First-principles data

With HSE06 ΔSCF on r2SCAN+rVV10 geometries, we obtain for a surface Hf atom (bonded to 6 O, and to I of the adsorbate; 3.3 Å below the adsorbate-free surface's top heavy atom) beside intact adsorbed EtI on non-crystalline HfO2 carrying 6.7 OH per nm² of surface (coverage 0.84 × 10¹⁴ cm⁻²) (remark: its lab check passed, but had no case like this; one small patch, and a learned potential made the glass; its calibration, in a metal, may not carry over; less sure for a transition metal in a compound) a Hf 4f7/2 binding energy (referenced to the vacuum level of the adsorbate-free surface, calibrated to one measured line) of 20.75 eV. Calculations on a Hf atom (in H7HfIN3Si; bonded to 3 N, and to 4 N of the surface) of the adsorbed product of the step Hf-N-H* + SiH2I2 → Hf-N-SiH2I* + HI (earlier: HfCl4 binds at N-H and loses Cl as HCl, then NH3 replaces the grafted group's Cl with NH2, releasing HCl (three times)) on (0001)-oriented β-Si3N4 with surface concentrations of 6.0 × 10¹⁴ NH2/cm² and 6.0 × 10¹⁴ NH/cm² (coverage 0.67 × 10¹⁴ cm⁻²) with HSE06 ΔSCF on r2SCAN+rVV10 geometries (remark: its lab check passed, but had no case like this; its calibration, in a metal, may not carry over; the product may have lower forms; less sure for a transition metal in a compound) yield a Hf 4f7/2 binding energy (referenced to the vacuum level of the adsorbate-free surface, calibrated to one measured line) of 19.31 eV. Calculations on a Hf atom (in ClHHfO; bonded to O and Cl, and to 3 O of the surface) of the adsorbed product of the step (O)2HfCl2* + H2O → (O)2HfCl(OH)* + HCl (earlier: HfCl4 binds at O-H and loses Cl as HCl, then the grafted group loses Cl as HCl to another O-H) on non-crystalline SiO2 carrying 4.1 OH per nm² of surface (coverage 0.69 × 10¹⁴ cm⁻²) with PBEsol ΔSCF on r2SCAN+rVV10 geometries (remark: its lab check passed, but had no case like this; one small patch, and a learned potential made the glass; the surface is metastable, as it has a lower form; its calibration, in a metal, may not carry over; the product may have lower forms; less sure for a transition metal in a compound) yield a Hf 4f7/2 binding energy (referenced to the vacuum level of the adsorbate-free surface, calibrated to one measured line) of 22.70 eV.